DFT results

[r²SCAN] PdTiO4 (I41md): shear modulus = 82.8 GPa, Young's modulus = 222 GPa, Poisson ratio = 0.34, density = 5.72 g/cm³, hydrostatic bulk modulus = 226 GPa, universal anisotropy index = 4.9
[HSE] triclinic MoOCl4 (P-1, triclinic): computed band gap = 2.35 eV
[r²SCAN+rVV10] C10H8N14O10 (P-1): nearest neighbours (H–N) = 1.02 Å, nearest neighbours (C–H) = 1.08 Å, nearest neighbours (O–N) = 1.23 Å, nearest neighbours (C–N) = 1.30 Å, nearest neighbours (C–O) = 1.34 Å
[r²SCAN+rVV10] Rb3Re2NCl10 (I4/mmm): net moment = 0.00 μB per atom